Computed values

## CsAu2F3 (Immm), on the lattice of CsAg2F3
PET-MAD-S 1.6 (machine-learned potential) results
lowest optical phonon at the zone centre (negative if imaginary): -74.27 cm⁻¹

## Ge9Si5 (R3m, no. 160)
DFT (PBEsol) results
transverse speed of sound in a polycrystal: 3.552 km/s
elastic Debye temperature: 419.2 K

## PCl3 (P63, no. 173), at 1 GPa
r2SCAN+D3(BJ) results
calculated band gap: 4.13 eV

## CsSrAs (P4/nmm, no. 129)
optB88-vdW results
mean electron mass: 0.22 electron masses

## Cs2LiCdF6 (I4/mmm, no. 139)
DFT (PBEsol) results
volume: 16.1 Å³ per atom

## TaRuVN3 (P3)
PBEsol+DMFT results
calculated band gap: 0.00 eV

## CsAg2Cl2I (P21/m, no. 11)
HSE06 hybrid DFT results
remark: doubtful
hole mass (harmonic mean over directions): 2.288 m_e

## LiCaAs (P63/mmc, no. 194)
GW (G0W0@HSE06) results
calculated smallest direct gap: 2.712 eV

## LaAlSeS (Pm, no. 6), (001) biaxial strain, ε∥ = +1.6%, ε⊥ = 0
HSE06 hybrid DFT results
calculated band gap: 0.83 eV

## ordered Cd0.75Hg0.25S0.75Se0.25 (Amm2, no. 38)
HSE06 hybrid DFT results
calculated band gap: 1.33 eV

## alpha-WC, +1.6% axial strain in the [0001] direction
optPBE-vdW results
density of states within about 0.2 eV of the Fermi level: 0.138 states/eV per atom
energy relative to the unstrained cell: 6.997 meV/atom
uniaxial stress, positive in tension: 13.14 GPa

## HfTa2W3C6 (P4mm, no. 99)
DFT (PBEsol) results
elastic constant C33: 801.2 GPa
elastic constant C44: 142.6 GPa
Poisson's ratio (Hill average): 0.258
longitudinal speed of sound in a polycrystal: 6.420 km/s
transverse speed of sound in a polycrystal: 3.669 km/s
elastic Debye temperature: 550.2 K